Relaxed structures from a DFT study of Cl on C's site at the Si core of the basal 30° Shockley partial in SiC (P63mc)

They can include metastable forms and reference structures, such as a clean host or a free molecule. Learned potentials proposed many of the starting structures, and made any amorphous part.

The defect in the perfect supercell (C447ClSi448, charge -1), relaxed in r2SCAN:
896
Lattice="18.6574 -20.1532 -1.5388 18.6574 20.1532 1.5388 0 0 12.3107" pbc="T T T"
Si 17.764 -17.616 -0.002
C 17.764 -15.726 0.004
Si 15.987 -15.106 -0.001
Si 21.324 -15.106 -0.002
C 15.99 -13.218 0
C 21.325 -13.22 0.001
Si 14.213 -12.592 -0.001
Si 19.544 -12.593 -0.003
Si 24.879 -12.591 0.001
C 14.214 -10.697 0
C 19.546 -10.698 0
C 24.877 -10.698 0.001
Si 10.66 -10.077 0
Si 15.991 -10.075 -0.001
Si 21.323 -10.074 0
Si 26.655 -10.075 0
C 10.662 -8.188 0.001
C 15.992 -8.186 0
C 21.323 -8.186 0
C 26.653 -8.188 0
Si 7.104 -7.559 0.001
Si 12.437 -7.557 0
Si 17.769 -7.556 0
Si 23.1 -7.556 0
Si 28.432 -7.557 0
C 7.109 -5.665 0.002
C 12.44 -5.662 0.001
C 17.769 -5.662 0
C 23.099 -5.662 0
C 28.429 -5.663 -0.001
Si 5.321 -5.049 0.01
Si 10.662 -5.04 0.001
Si 15.993 -5.039 0.001
Si 21.323 -5.039 0
Si 26.654 -5.039 0
Si 31.987 -5.038 -0.003
C 5.342 -3.152 -0.001
C 10.665 -3.151 0.002
C 15.993 -3.151 0.001
C 21.323 -3.151 0
C 26.652 -3.151 -0.001
C 31.983 -3.149 -0.001
Si 3.565 -2.53 0.008
Si 8.887 -2.522 0.002
Si 14.217 -2.52 0.001
Si 19.547 -2.52 0
Si 24.877 -2.52 0
Si 30.21 -2.518 -0.001
C 3.581 -0.615 -0.008
C 8.892 -0.625 0.002
C 14.218 -0.626 0.001
C 19.546 -0.626 0
C 24.874 -0.626 0
C 30.204 -0.624 -0.002
C 35.475 -0.643 0.016
Si 10.667 -0.001 0.002
Si 15.994 -0.002 0.001
Si 21.323 -0.002 0
Si 26.652 -0.002 -0.001
C 15.099 -15.731 1.539
C 20.434 -15.733 1.539
Si 18.652 -15.105 1.537
C 13.325 -13.223 1.538
C 18.658 -13.219 1.539
C 23.991 -13.22 1.541
Si 16.879 -12.59 1.538
Si 22.212 -12.591 1.54
C 11.549 -10.699 1.539
C 16.881 -10.696 1.539
C 22.212 -10.697 1.539
Si 13.325 -10.075 1.539
Si 18.658 -10.074 1.538
Si 23.989 -10.074 1.54
C 7.996 -8.19 1.54
C 13.327 -8.186 1.539
C 18.658 -8.185 1.539
C 23.988 -8.187 1.539
C 29.318 -8.189 1.539
Si 9.771 -7.558 1.54
Si 15.103 -7.556 1.539
Si 20.434 -7.555 1.539
Si 25.766 -7.556 1.539
C 9.775 -5.663 1.54
C 15.104 -5.662 1.539
C 20.434 -5.662 1.539
C 25.764 -5.662 1.538
C 31.094 -5.664 1.538
Si 7.994 -5.043 1.541
Si 13.327 -5.039 1.54
Si 18.658 -5.038 1.539
Si 23.989 -5.038 1.539
Si 29.32 -5.039 1.538
C 8.002 -3.151 1.541
C 13.329 -3.151 1.54
C 18.658 -3.15 1.539
C 23.987 -3.151 1.538
C 29.316 -3.151 1.537
Si 6.221 -2.526 1.542
Si 11.552 -2.521 1.541
Si 16.882 -2.52 1.539
Si 22.211 -2.52 1.539
Si 27.542 -2.52 1.538
Si 32.875 -2.52 1.538
Cl 0.894 -0.61 1.541
C 6.233 -0.623 1.544
C 11.554 -0.625 1.541
C 16.882 -0.626 1.54
C 22.21 -0.626 1.539
C 27.538 -0.625 1.538
C 32.866 -0.621 1.541
Si 8.01 0 1.542
Si 13.33 -0.002 1.54
Si 18.658 -0.002 1.539
Si 23.987 -0.002 1.538
Si 29.317 -0.001 1.536
Si 34.636 0.013 1.53
C 2.695 1.92 1.546
C 8.005 1.891 1.542
C 13.33 1.886 1.54
C 18.658 1.885 1.539
C 23.986 1.886 1.538
C 29.313 1.888 1.538
C 34.645 1.901 1.535
Si 4.482 2.549 1.543
Si 9.781 2.52 1.541
Si 15.106 2.517 1.54
Si 20.435 2.516 1.539
Si 25.764 2.518 1.538
Si 31.09 2.518 1.536
C 4.452 4.431 1.542
C 9.777 4.415 1.54
C 15.105 4.41 1.539
C 20.434 4.409 1.539
C 25.764 4.412 1.538
C 31.092 4.416 1.538
Si 8.002 5.042 1.54
Si 13.329 5.036 1.539
Si 18.658 5.033 1.539
Si 23.988 5.035 1.538
Si 29.317 5.038 1.538
C 7.998 6.929 1.54
C 13.326 6.922 1.539
C 18.657 6.918 1.539
C 23.988 6.921 1.539
C 29.317 6.927 1.538
Si 11.551 7.557 1.539
Si 16.881 7.552 1.539
Si 22.211 7.552 1.539
Si 27.541 7.557 1.539
C 16.879 9.441 1.539
C 22.212 9.441 1.538
C 11.549 9.45 1.539
C 27.541 9.451 1.539
Si 13.327 10.074 1.539
Si 18.657 10.068 1.538
Si 23.987 10.072 1.539
C 18.657 11.947 1.538
C 13.324 11.96 1.539
C 23.989 11.956 1.539
Si 15.105 12.59 1.54
Si 20.44 12.573 1.53
C 20.454 14.439 1.504
C 15.098 14.485 1.537
C 18.62 16.999 1.48
Si 16.876 17.632 1.533
C 18.648 -18.233 1.56
Si 20.441 -17.62 1.552
Si 2.957 0.107 1.55
Si 18.686 15.097 1.589
Si 17.749 -17.604 3.104
C 17.764 -15.72 3.081
Si 15.983 -15.105 3.078
Si 21.323 -15.11 3.081
C 15.99 -13.218 3.077
C 21.324 -13.222 3.078
Si 14.212 -12.591 3.077
Si 19.546 -12.589 3.078
Si 24.879 -12.591 3.08
C 14.214 -10.697 3.078
C 19.547 -10.695 3.077
C 24.878 -10.698 3.079
Si 10.66 -10.077 3.078
Si 15.991 -10.074 3.077
Si 21.323 -10.073 3.078
Si 26.655 -10.075 3.078
C 10.662 -8.188 3.078
C 15.992 -8.185 3.078
C 21.323 -8.186 3.078
C 26.653 -8.188 3.078
Si 7.104 -7.559 3.078
Si 12.437 -7.557 3.078
Si 17.769 -7.556 3.078
Si 23.1 -7.556 3.078
Si 28.431 -7.557 3.077
C 7.108 -5.664 3.08
C 12.44 -5.662 3.079
C 17.77 -5.661 3.078
C 23.099 -5.662 3.077
C 28.429 -5.663 3.077
Si 5.321 -5.048 3.071
Si 10.662 -5.04 3.079
Si 15.993 -5.039 3.078
Si 21.323 -5.038 3.078
Si 26.654 -5.039 3.077
Si 31.985 -5.041 3.079
C 5.342 -3.152 3.086
C 10.665 -3.151 3.08
C 15.994 -3.15 3.078
C 21.323 -3.15 3.077
C 26.651 -3.151 3.076
C 31.98 -3.151 3.076
Si 3.567 -2.528 3.077
Si 8.888 -2.522 3.08
Si 14.217 -2.52 3.079
Si 19.546 -2.52 3.078
Si 24.876 -2.52 3.077
Si 30.206 -2.52 3.076
C 3.588 -0.614 3.108
C 8.893 -0.625 3.082
C 14.218 -0.626 3.079
C 19.546 -0.626 3.078
C 24.874 -0.626 3.077
C 30.2 -0.624 3.077
C 35.514 -0.615 3.087
Si 5.376 0.006 3.099
Si 10.668 -0.001 3.08
Si 15.994 -0.002 3.079
Si 21.323 -0.002 3.078
Si 26.651 -0.001 3.076
Si 31.976 0.001 3.073
C 5.349 1.897 3.086
C 10.667 1.888 3.08
C 15.994 1.885 3.079
C 21.322 1.885 3.077
C 26.649 1.887 3.077
C 31.978 1.891 3.076
Si 7.124 2.526 3.084
Si 12.443 2.518 3.079
Si 17.77 2.516 3.078
Si 23.099 2.517 3.077
Si 28.427 2.519 3.076
Si 33.753 2.527 3.075
C 7.114 4.419 3.08
C 12.441 4.412 3.079
C 17.77 4.409 3.078
C 23.099 4.41 3.077
C 28.427 4.414 3.076
Si 5.338 5.048 3.083
Si 10.665 5.038 3.079
Si 15.993 5.034 3.078
Si 21.323 5.034 3.078
Si 26.652 5.037 3.077
Si 31.979 5.04 3.076
C 10.663 6.926 3.079
C 15.991 6.92 3.078
C 21.323 6.919 3.078
C 26.653 6.925 3.077
Si 8.887 7.56 3.079
Si 14.214 7.552 3.078
Si 19.546 7.551 3.078
Si 24.876 7.555 3.078
Si 30.205 7.559 3.077
C 14.21 9.442 3.078
C 19.546 9.44 3.078
C 24.877 9.448 3.078
C 8.885 9.453 3.078
Si 10.663 10.076 3.078
Si 15.988 10.063 3.078
Si 21.323 10.068 3.078
Si 26.651 10.075 3.078
C 15.982 11.94 3.078
C 21.325 11.948 3.079
Si 12.44 12.595 3.077
Si 17.759 12.573 3.078
Si 23.098 12.595 3.079
C 17.727 14.439 3.078
C 23.093 14.477 3.079
Si 15.988 15.098 3.079
Si 21.252 15.099 3.08
Si 19.545 16.895 3.079
C 15.993 16.996 3.082
C 21.397 17.004 3.082
Si 37.174 0.108 3.335
C 18.652 -18.254 4.616
Si 20.431 -17.625 4.629
C 15.096 -15.73 4.614
C 20.432 -15.73 4.619
Si 18.654 -15.101 4.621
C 13.324 -13.222 4.616
C 18.658 -13.215 4.616
C 23.99 -13.223 4.618
Si 16.879 -12.588 4.616
Si 22.212 -12.591 4.617
C 11.549 -10.699 4.616
C 16.881 -10.694 4.616
C 22.212 -10.697 4.616
Si 13.325 -10.075 4.617
Si 18.658 -10.073 4.616
Si 23.989 -10.074 4.617
C 7.997 -8.19 4.617
C 13.327 -8.186 4.617
C 18.658 -8.185 4.616
C 23.988 -8.187 4.617
C 29.317 -8.19 4.617
Si 9.772 -7.558 4.617
Si 15.103 -7.556 4.617
Si 20.434 -7.555 4.617
Si 25.766 -7.556 4.617
C 9.775 -5.663 4.618
C 15.105 -5.661 4.617
C 20.434 -5.661 4.617
C 25.764 -5.662 4.616
C 31.091 -5.665 4.616
Si 7.995 -5.042 4.617
Si 13.327 -5.039 4.617
Si 18.658 -5.038 4.617
Si 23.989 -5.038 4.616
Si 29.319 -5.04 4.616
C 8.004 -3.151 4.621
C 13.329 -3.151 4.618
C 18.658 -3.15 4.617
C 23.987 -3.151 4.616
C 29.315 -3.151 4.615
Si 6.226 -2.527 4.623
Si 11.553 -2.52 4.619
Si 16.882 -2.52 4.617
Si 22.211 -2.52 4.616
Si 27.541 -2.52 4.615
Si 32.867 -2.526 4.618
C 6.238 -0.626 4.632
C 11.555 -0.625 4.619
C 16.882 -0.626 4.617
C 22.21 -0.626 4.616
C 27.536 -0.625 4.615
C 32.856 -0.625 4.617
Si 2.676 0.017 4.639
Si 8.011 -0.001 4.625
Si 13.33 -0.002 4.618
Si 18.658 -0.002 4.617
Si 23.987 -0.002 4.616
Si 29.313 -0.001 4.614
Si 34.619 0.008 4.638
C 2.671 1.901 4.624
C 8.007 1.889 4.621
C 13.33 1.886 4.618
C 18.658 1.885 4.617
C 23.986 1.886 4.616
C 29.313 1.889 4.614
C 34.637 1.899 4.619
Si 4.452 2.527 4.624
Si 9.781 2.52 4.62
Si 15.106 2.517 4.618
Si 20.435 2.516 4.617
Si 25.762 2.518 4.615
Si 31.091 2.521 4.614
C 4.445 4.421 4.618
C 9.777 4.414 4.619
C 15.105 4.41 4.618
C 20.435 4.409 4.617
C 25.763 4.412 4.615
C 31.091 4.417 4.615
Si 8.001 5.041 4.62
Si 13.329 5.036 4.618
Si 18.658 5.033 4.617
Si 23.988 5.035 4.616
Si 29.315 5.038 4.615
C 7.998 6.929 4.618
C 13.327 6.922 4.618
C 18.657 6.918 4.617
C 23.988 6.921 4.617
C 29.317 6.928 4.616
Si 11.551 7.557 4.618
Si 16.881 7.552 4.617
Si 22.211 7.552 4.617
Si 27.54 7.557 4.616
C 11.549 9.45 4.617
C 16.879 9.441 4.617
C 22.212 9.442 4.618
C 27.541 9.452 4.617
Si 13.327 10.073 4.617
Si 18.658 10.068 4.618
Si 23.987 10.072 4.618
C 18.657 11.948 4.619
C 13.324 11.96 4.617
C 23.989 11.958 4.619
Si 15.104 12.588 4.616
Si 20.44 12.573 4.628
C 15.096 14.482 4.62
Si 18.69 15.097 4.562
Si 16.878 17.623 4.627
Si 18.649 -20.146 4.661
C 0.898 -0.615 4.651
C 20.456 14.439 4.657
C 18.622 17.003 4.681
Si 17.766 -17.612 6.15
C 17.76 -15.72 6.149
C 17.771 14.476 6.149
Si 15.985 -15.103 6.152
Si 21.323 -15.108 6.159
C 15.989 -13.215 6.153
C 21.324 -13.219 6.155
Si 14.212 -12.59 6.155
Si 19.546 -12.589 6.157
Si 24.878 -12.593 6.156
C 14.214 -10.696 6.155
C 19.547 -10.695 6.155
C 24.877 -10.699 6.156
Si 10.66 -10.076 6.155
Si 15.991 -10.074 6.155
Si 21.323 -10.073 6.155
Si 26.654 -10.075 6.156
C 10.662 -8.188 6.156
C 15.992 -8.185 6.155
C 21.323 -8.185 6.155
C 26.653 -8.188 6.156
Si 7.107 -7.559 6.157
Si 12.438 -7.557 6.156
Si 17.769 -7.556 6.156
Si 23.1 -7.556 6.155
Si 28.431 -7.557 6.155
C 7.111 -5.664 6.158
C 12.44 -5.662 6.156
C 17.77 -5.661 6.156
C 23.099 -5.662 6.155
C 28.428 -5.663 6.155
Si 5.331 -5.042 6.157
Si 10.662 -5.04 6.157
Si 15.993 -5.039 6.156
Si 21.323 -5.038 6.155
Si 26.654 -5.039 6.155
Si 31.985 -5.042 6.154
C 10.666 -3.151 6.158
C 15.994 -3.151 6.156
C 21.323 -3.15 6.155
C 26.651 -3.151 6.154
C 31.976 -3.153 6.155
C 5.333 -3.149 6.159
Si 3.552 -2.52 6.16
Si 8.889 -2.521 6.159
Si 14.217 -2.52 6.157
Si 19.546 -2.52 6.156
Si 24.876 -2.52 6.155
Si 30.204 -2.521 6.155
C 3.559 -0.621 6.164
C 8.895 -0.625 6.161
C 14.218 -0.626 6.157
C 19.546 -0.626 6.156
C 24.873 -0.626 6.154
C 30.196 -0.625 6.153
C 35.531 -0.622 6.153
Si 5.336 0 6.165
Si 10.668 -0.001 6.159
Si 15.994 -0.002 6.156
Si 21.323 -0.002 6.155
Si 26.65 -0.002 6.154
Si 31.97 0.001 6.157
C 5.339 1.891 6.158
C 10.668 1.887 6.158
C 15.994 1.885 6.156
C 21.322 1.885 6.155
C 26.648 1.887 6.153
C 31.974 1.891 6.153
Si 7.114 2.521 6.159
Si 12.443 2.518 6.157
Si 17.77 2.517 6.156
Si 23.099 2.517 6.155
Si 28.425 2.519 6.153
Si 33.749 2.527 6.16
C 7.111 4.416 6.157
C 12.441 4.412 6.157
C 17.77 4.409 6.156
C 23.099 4.41 6.155
C 28.427 4.414 6.154
Si 5.334 5.042 6.159
Si 10.665 5.038 6.157
Si 15.993 5.035 6.156
Si 21.323 5.034 6.156
Si 26.651 5.037 6.154
Si 31.978 5.041 6.154
C 10.663 6.926 6.157
C 15.992 6.921 6.157
C 21.323 6.919 6.156
C 26.652 6.925 6.155
Si 8.887 7.559 6.157
Si 14.216 7.555 6.156
Si 19.546 7.551 6.156
Si 24.876 7.555 6.155
Si 30.205 7.559 6.155
C 14.214 9.447 6.156
C 19.547 9.441 6.157
C 24.877 9.448 6.156
C 8.885 9.453 6.156
Si 10.662 10.076 6.156
Si 15.993 10.072 6.155
Si 21.326 10.063 6.16
Si 26.652 10.075 6.156
C 21.328 11.94 6.165
C 15.991 11.954 6.155
Si 12.439 12.594 6.155
Si 17.77 12.594 6.156
Si 23.098 12.59 6.157
C 23.105 14.487 6.16
Si 16.002 15.104 6.152
Si 21.323 15.1 6.16
C 15.981 17 6.159
C 21.322 17.008 6.155
Si 19.534 17.625 6.166
C 18.673 -18.223 7.649
Si 20.431 -17.618 7.683
C 15.095 -15.724 7.685
C 20.437 -15.724 7.696
Si 18.649 -15.113 7.698
C 13.323 -13.221 7.693
C 18.658 -13.218 7.692
C 23.99 -13.223 7.695
Si 16.879 -12.591 7.694
Si 22.212 -12.59 7.694
C 11.549 -10.699 7.694
C 16.88 -10.695 7.694
C 22.212 -10.696 7.694
Si 13.325 -10.075 7.694
Si 18.657 -10.074 7.694
Si 23.989 -10.074 7.694
C 7.998 -8.19 7.695
C 13.327 -8.186 7.695
C 18.657 -8.185 7.694
C 23.988 -8.186 7.694
C 29.318 -8.189 7.694
Si 9.773 -7.558 7.695
Si 15.103 -7.556 7.695
Si 20.434 -7.556 7.694
Si 25.766 -7.556 7.694
C 9.776 -5.663 7.695
C 15.105 -5.662 7.695
C 20.434 -5.662 7.694
C 25.764 -5.662 7.694
C 31.093 -5.665 7.694
Si 7.997 -5.041 7.696
Si 13.328 -5.039 7.695
Si 18.658 -5.039 7.694
Si 23.988 -5.038 7.694
Si 29.319 -5.039 7.694
C 8 -3.15 7.696
C 13.33 -3.151 7.696
C 18.658 -3.15 7.695
C 23.987 -3.151 7.694
C 29.314 -3.151 7.693
Si 6.22 -2.522 7.698
Si 11.553 -2.521 7.696
Si 16.882 -2.52 7.695
Si 22.211 -2.52 7.694
Si 27.54 -2.52 7.693
Si 32.87 -2.522 7.693
C 0.882 -0.618 7.707
C 6.227 -0.624 7.698
C 11.556 -0.625 7.697
C 16.882 -0.626 7.695
C 22.21 -0.626 7.694
C 27.534 -0.625 7.692
C 32.858 -0.624 7.687
Si 2.656 0.001 7.706
Si 8.002 -0.001 7.697
Si 13.331 -0.002 7.696
Si 18.658 -0.002 7.695
Si 23.987 -0.002 7.694
Si 29.311 -0.001 7.692
Si 34.634 -0.002 7.689
C 2.673 1.893 7.695
C 8.002 1.889 7.697
C 13.331 1.886 7.696
C 18.658 1.885 7.695
C 23.986 1.886 7.694
C 29.308 1.889 7.69
C 34.642 1.896 7.692
Si 4.446 2.52 7.697
Si 9.778 2.519 7.696
Si 15.107 2.517 7.695
Si 20.435 2.516 7.694
Si 25.763 2.517 7.693
Si 31.085 2.519 7.691
C 4.444 4.417 7.695
C 9.776 4.414 7.696
C 15.105 4.411 7.695
C 20.434 4.408 7.694
C 25.764 4.412 7.693
C 31.089 4.417 7.691
Si 7.999 5.039 7.696
Si 13.329 5.037 7.696
Si 18.658 5.034 7.695
Si 23.988 5.034 7.694
Si 29.315 5.038 7.692
C 7.998 6.928 7.695
C 13.327 6.924 7.695
C 18.657 6.919 7.695
C 23.989 6.921 7.694
C 29.316 6.928 7.693
Si 11.552 7.558 7.695
Si 16.881 7.554 7.695
Si 22.212 7.551 7.696
Si 27.54 7.557 7.694
C 16.881 9.446 7.695
C 22.215 9.44 7.698
C 11.55 9.451 7.695
C 27.542 9.452 7.694
Si 13.328 10.075 7.694
Si 18.659 10.072 7.695
Si 23.988 10.072 7.695
C 13.326 11.961 7.694
C 18.659 11.955 7.696
C 23.99 11.961 7.696
Si 15.106 12.592 7.693
Si 20.435 12.59 7.695
C 15.101 14.483 7.691
C 20.435 14.487 7.699
Si 18.653 15.106 7.686
C 18.656 17.001 7.703
Si 16.877 17.626 7.695
Si 17.749 -17.686 9.205
C 17.76 -15.74 9.221
Si 15.994 -15.114 9.227
Si 21.325 -15.106 9.232
C 15.989 -13.22 9.231
C 21.325 -13.217 9.233
Si 14.214 -12.593 9.232
Si 19.544 -12.592 9.232
Si 24.879 -12.592 9.233
C 14.214 -10.697 9.233
C 19.546 -10.697 9.233
C 24.877 -10.698 9.233
Si 10.66 -10.076 9.233
Si 15.991 -10.075 9.233
Si 21.323 -10.075 9.233
Si 26.655 -10.075 9.233
C 10.662 -8.188 9.234
C 15.992 -8.186 9.233
C 21.323 -8.186 9.233
C 26.653 -8.188 9.233
Si 7.107 -7.559 9.234
Si 12.438 -7.557 9.234
Si 17.769 -7.556 9.233
Si 23.1 -7.556 9.233
Si 28.431 -7.557 9.233
C 7.111 -5.664 9.233
C 12.44 -5.662 9.234
C 17.77 -5.662 9.233
C 23.099 -5.662 9.233
C 28.428 -5.663 9.232
Si 5.331 -5.043 9.236
Si 10.662 -5.04 9.235
Si 15.993 -5.039 9.234
Si 21.323 -5.039 9.233
Si 26.654 -5.039 9.233
Si 31.987 -5.039 9.233
C 5.334 -3.151 9.235
C 10.666 -3.151 9.234
C 15.994 -3.151 9.234
C 21.323 -3.151 9.233
C 26.651 -3.151 9.233
C 31.978 -3.151 9.23
Si 3.552 -2.521 9.24
Si 8.888 -2.521 9.234
Si 14.217 -2.52 9.234
Si 19.547 -2.52 9.233
Si 24.876 -2.52 9.233
Si 30.206 -2.519 9.231
C 3.563 -0.621 9.238
C 8.892 -0.625 9.234
C 14.218 -0.626 9.235
C 19.546 -0.626 9.233
C 24.874 -0.626 9.233
C 30.196 -0.624 9.228
C 35.511 -0.644 9.197
Si 5.334 0 9.232
Si 10.667 -0.002 9.234
Si 15.994 -0.002 9.234
Si 21.323 -0.002 9.233
Si 26.651 -0.002 9.232
Si 31.976 0 9.231
C 5.337 1.891 9.236
C 10.667 1.887 9.234
C 15.994 1.885 9.234
C 21.322 1.885 9.233
C 26.65 1.887 9.232
C 31.967 1.891 9.223
Si 7.112 2.521 9.235
Si 12.442 2.518 9.234
Si 17.77 2.517 9.234
Si 23.099 2.517 9.233
Si 28.427 2.518 9.232
Si 33.739 2.535 9.228
C 7.111 4.416 9.234
C 12.44 4.412 9.234
C 17.769 4.409 9.233
C 23.099 4.41 9.233
C 28.428 4.414 9.232
Si 5.333 5.041 9.233
Si 10.665 5.038 9.234
Si 15.994 5.035 9.234
Si 21.323 5.033 9.233
Si 26.653 5.036 9.232
Si 31.979 5.043 9.23
C 10.662 6.926 9.234
C 15.992 6.922 9.234
C 21.322 6.918 9.233
C 26.653 6.925 9.233
Si 8.887 7.559 9.233
Si 14.217 7.556 9.234
Si 19.547 7.552 9.233
Si 24.876 7.555 9.233
Si 30.205 7.56 9.232
C 14.215 9.449 9.233
C 19.547 9.444 9.233
C 24.878 9.448 9.233
C 8.885 9.453 9.233
Si 10.663 10.077 9.233
Si 15.994 10.074 9.233
Si 21.324 10.071 9.233
Si 26.653 10.075 9.233
C 15.992 11.959 9.233
C 21.325 11.957 9.234
Si 12.44 12.595 9.233
Si 17.771 12.593 9.234
Si 23.099 12.594 9.234
C 17.769 14.485 9.233
C 23.101 14.489 9.235
Si 15.992 15.105 9.231
Si 21.317 15.113 9.236
C 15.985 16.99 9.228
C 21.323 17.006 9.237
Si 19.539 17.636 9.242
Si 37.27 0.04 9.262
C 0.937 -0.644 10.74
Si 34.672 0.035 10.745
C 18.673 -18.186 10.799
Si 20.435 -17.615 10.771
C 15.1 -15.726 10.773
C 20.441 -15.726 10.772
Si 18.648 -15.121 10.759
C 13.324 -13.222 10.771
C 18.657 -13.225 10.77
C 23.991 -13.22 10.772
Si 16.879 -12.593 10.769
Si 22.212 -12.59 10.772
C 11.549 -10.699 10.772
C 16.88 -10.697 10.771
C 22.212 -10.696 10.772
Si 13.325 -10.075 10.772
Si 18.657 -10.075 10.771
Si 23.989 -10.074 10.772
C 7.997 -8.19 10.773
C 13.327 -8.187 10.772
C 18.657 -8.186 10.772
C 23.988 -8.187 10.772
C 29.318 -8.189 10.772
Si 9.772 -7.558 10.773
Si 15.103 -7.556 10.772
Si 20.434 -7.556 10.772
Si 25.766 -7.556 10.772
C 9.775 -5.663 10.773
C 15.105 -5.662 10.773
C 20.434 -5.662 10.772
C 25.764 -5.662 10.772
C 31.093 -5.664 10.771
Si 7.995 -5.042 10.775
Si 13.327 -5.039 10.773
Si 18.658 -5.039 10.772
Si 23.989 -5.039 10.772
Si 29.32 -5.039 10.771
C 8.003 -3.151 10.773
C 13.329 -3.151 10.773
C 18.658 -3.151 10.772
C 23.987 -3.151 10.772
C 29.317 -3.15 10.771
Si 6.225 -2.527 10.773
Si 11.552 -2.521 10.773
Si 16.882 -2.52 10.773
Si 22.211 -2.52 10.772
Si 27.542 -2.519 10.771
Si 32.873 -2.511 10.766
C 6.233 -0.626 10.768
C 11.554 -0.625 10.774
C 16.882 -0.626 10.773
C 22.21 -0.626 10.772
C 27.538 -0.625 10.771
C 32.864 -0.617 10.758
Si 2.667 0.012 10.765
Si 8.007 -0.001 10.771
Si 13.33 -0.002 10.773
Si 18.658 -0.002 10.772
Si 23.987 -0.002 10.771
Si 29.317 -0.001 10.77
C 2.667 1.9 10.772
C 8.004 1.889 10.773
C 13.33 1.886 10.773
C 18.658 1.885 10.772
C 23.987 1.886 10.771
C 29.314 1.889 10.77
C 34.596 1.926 10.76
Si 4.446 2.526 10.771
Si 9.78 2.52 10.773
Si 15.106 2.517 10.773
Si 20.435 2.516 10.772
Si 25.764 2.517 10.771
Si 31.094 2.519 10.769
C 4.447 4.421 10.774
C 9.777 4.414 10.773
C 15.105 4.41 10.772
C 20.434 4.409 10.772
C 25.764 4.411 10.771
C 31.093 4.417 10.77
Si 8.001 5.041 10.772
Si 13.329 5.037 10.773
Si 18.658 5.034 10.772
Si 23.988 5.034 10.771
Si 29.318 5.037 10.771
C 7.998 6.928 10.772
C 13.327 6.923 10.772
C 18.657 6.919 10.772
C 23.989 6.921 10.771
C 29.317 6.927 10.771
Si 11.552 7.558 10.772
Si 16.881 7.554 10.772
Si 22.212 7.551 10.771
Si 27.541 7.557 10.772
C 16.881 9.446 10.772
C 22.215 9.44 10.769
C 11.55 9.451 10.772
C 27.542 9.451 10.772
Si 13.328 10.075 10.772
Si 18.659 10.072 10.772
Si 23.988 10.072 10.771
C 13.326 11.962 10.772
C 18.659 11.955 10.771
C 23.991 11.96 10.771
Si 15.106 12.594 10.773
Si 20.435 12.589 10.774
C 15.101 14.485 10.772
C 20.436 14.485 10.771
Si 18.653 15.107 10.783
C 18.655 16.997 10.771
Si 16.874 17.626 10.767
Si 36.976 0.257 11.729
Si 5.37 0.007 12.303
Si 31.987 0 12.3
C 5.346 1.897 12.311
C 10.667 1.888 12.312
C 15.994 1.885 12.311
C 21.322 1.885 12.311
C 26.651 1.887 12.31
C 31.974 1.891 12.312
Si 7.121 2.526 12.31
Si 12.442 2.518 12.312
Si 17.77 2.517 12.311
Si 23.099 2.517 12.31
Si 28.428 2.518 12.309
Si 33.745 2.534 12.299
C 7.114 4.419 12.312
C 12.441 4.412 12.311
C 17.769 4.409 12.311
C 23.1 4.41 12.31
C 28.429 4.414 12.309
Si 5.338 5.047 12.308
Si 10.665 5.038 12.311
Si 15.993 5.035 12.311
Si 21.323 5.034 12.311
Si 26.653 5.036 12.31
Si 31.982 5.041 12.309
C 10.662 6.926 12.311
C 15.992 6.921 12.311
C 21.323 6.919 12.31
C 26.653 6.925 12.31
Si 8.887 7.56 12.311
Si 14.216 7.555 12.311
Si 19.546 7.551 12.31
Si 24.876 7.555 12.31
Si 30.205 7.559 12.31
C 14.214 9.447 12.311
C 19.547 9.441 12.31
C 24.877 9.448 12.31
C 8.885 9.453 12.311
Si 10.662 10.077 12.311
Si 15.993 10.072 12.312
Si 21.325 10.063 12.307
Si 26.652 10.075 12.311
C 21.329 11.94 12.304
C 15.99 11.955 12.311
Si 12.44 12.596 12.311
Si 17.769 12.594 12.311
Si 23.099 12.588 12.311
C 17.77 14.473 12.316
C 23.107 14.483 12.31
Si 16.002 15.109 12.313
Si 21.325 15.097 12.311
C 15.983 16.998 12.307
C 21.327 16.996 12.319
Si 19.541 17.631 12.31
